First-principles data

DFT-r2SCAN run on PdNiIn3 (P-3m1) finished: formation energy = -0.38 eV/atom
PBEsol+D3(BJ) run on As2S3 (C2) (remark: doubtful: it includes the strain energy of another functional's geometry) finished: formation energy = -0.18 eV/atom [experiment: As2S3 (amorphous): formation enthalpy = -66.9 kJ/mol, or -0.139 eV/atom (298.15 K)]
DFT (LDA) run on ordered GeSe0.5Te0.5 (Pmc21), 2D form, 1-layer-thick film (remark: doubtful: it includes the strain energy of another functional's geometry) finished: formation energy = 0.01 eV/atom
DFT (LDA) run on BaSbAsO6 (P312) (remark: doubtful: it includes the strain energy of another functional's geometry) finished: formation energy = -2.02 eV/atom
PET-MAD-S 1.6 (machine-learned potential) run on Sr4Li3AgTe4F4 (I-42m) finished: formation energy = -2.49 eV/atom
DFT-HSE06 run on V3PO7 (R3m) finished: formation energy = -2.67 eV/atom
MACE-MPA-0 (machine-learned potential) run on La4NiPd3Zn2 (Cm) finished: formation energy = -0.64 eV/atom
DFT-PBEsol run on ordered Ti4Al2.5Ga0.5 (Immm) finished: formation energy = -0.39 eV/atom
DFT-r2SCAN run on Pb3SnS4 (C2/m) finished: formation energy = -0.62 eV/atom
DFT-PBEsol run on RhPtCu2 (R3m) finished: formation energy = -0.01 eV/atom
DFT-PBEsol run on SrNb2O6 (Pbam) finished: formation energy = -2.94 eV/atom
WC run on SrSiV2O8 (P-3) finished: formation energy = -2.61 eV/atom
mBEEF run on ordered K0.5Rb1.5Al2As2O (P1) (remark: doubtful: it includes the strain energy of another functional's geometry) finished: formation energy = -1.32 eV/atom
DFT-r2SCAN run on RhNi3Al4 (P4/mmm) finished: formation energy = -0.79 eV/atom
DFT-r2SCAN run on ordered CsCdBr2.5Cl0.5 (I4/mmm) finished: formation energy = -1.61 eV/atom
optPBE-vdW run on Hg8Zn4Se6Te3S3 (Cm) (remark: doubtful: it includes the strain energy of another functional's geometry) finished: formation energy = -0.26 eV/atom